formula; space group; case; theory; remark; result
MgAg2SnSe4; I-42m; -1.5% biaxial strain in the (110) plane; vdW-DF2; -; "energy relative to the unstrained cell 2.631 meV/atom; mean in-plane stress, positive in tension -0.913 GPa"
GaInAl2N4; C2/m; -1.5% uniaxial strain along [001]; HSE06; -; "calculated smallest direct gap 3.499 eV; energy relative to the unstrained cell 2.676 meV/atom; uniaxial stress, positive in tension -6.000 GPa"
monoclinic TiCu2Sr2Se5; #12; -; PBEsol; -; energy of formation -1.17 eV per atom
cubic Zn4Pd7NiHf4; #215; -; HSE06; -; volume 15.9 Å³ per atom
orthorhombic Co2BC3; #69; -; r²SCAN; "doubtful; without LO-TO splitting"; top optical phonon 1357 cm⁻¹
Lu2C; R-3m; on the lattice of Y2C; HSE06; -; "density of states within about 0.2 eV of the Fermi level 0.329 states/eV per atom; mean Fermi velocity 2.357 10⁵ m/s; shear modulus (Hill average) 39.52 GPa; Young's modulus (Hill average) 94.74 GPa; elastic constant C11 162.1 GPa; elastic constant C12 29.59 GPa"
rhombohedral Bi2S2Se; #166; -; PET-OMat-S+D3(BJ) (machine-learned potential); -; "shear modulus (Hill average) 19.05 GPa; Young's modulus (Hill average) 48.90 GPa; elastic constant C11 80.82 GPa; elastic constant C12 28.43 GPa; elastic constant C13 22.59 GPa; elastic constant C33 45.46 GPa"
cubic Li5La; #216; -; r2SCAN+SOC; -; energy of formation 0.07 eV per atom